Simulation summary

According to PBE+D3(BJ), NbMo3S7Se in P3m1 has a lattice constant a of 3.202 Å, a lattice constant c of 24.15 Å, a density of 5.300 g/cm³ and a mean distance to the nearest neighbour of 2.426 Å.

According to PET-OMat-S (machine-learned potential), AlB2-type ThNi2 has an elastic constant C11 of 123.5 GPa, an elastic constant C12 of 141.2 GPa, an elastic constant C13 of 84.35 GPa, an elastic constant C33 of 115.7 GPa and an elastic constant C44 of 16.12 GPa.

At the PET-OMat-S (machine-learned potential) level, rutile GeO2 in P42/mnm shows a bulk modulus of 199 GPa. Experimentally, GeO2 (P42/mnm) has a bulk modulus of 258 GPa (argutite, isothermal).

At the PBEsol0 level, tetragonal silicon disulfide in I-42d ((001)-plane biaxial strain: +1.5%) shows a calculated smallest direct gap of 4.563 eV.

At the DFT (PBE) level, LuCuNCl in P3m1 (remark: without LO-TO splitting) shows a highest zone-center phonon of 610 cm-1.

At the DFT (PBEsol) level, InGa3P4 in P-4m2 (remark: doubtful) shows a mean electronic relative permittivity of 11.05 and a long-wavelength refractive index (mean over directions) of 3.325.

At the TPSS level, Si in Ia-3 (remark: doubtful: it includes the strain energy of another functional's geometry) shows an energy relative to the lonsdaleite structure of 127.8 meV/atom.

At the DFT (PBE) level, Sc6SnB2Sb in P4/mmm shows a density of states within about 0.2 eV of the Fermi level of 0.355 states/eV per atom.

According to SevenNet-0+D3(BJ) (machine-learned potential), In2Sb2SeTe5 in R3m has a lowest optical phonon at the zone centre (negative if imaginary) of 11.90 cm⁻¹.

According to DFT (PBE), Pt3Pd3GeSi2 in Amm2 ((001)-plane biaxial strain: +2.4%) has a density of states within about 0.2 eV of the Fermi level of 0.203 states/eV per atom.

At the DFT (PBE) level, ZnFeO2 in P4/mmm shows a formation energy of -0.86 eV/atom.

At the PET-OMat-S (machine-learned potential) level, Co3Au3Sn2 in Pmm2 shows a volume of 16.6 Å³/atom.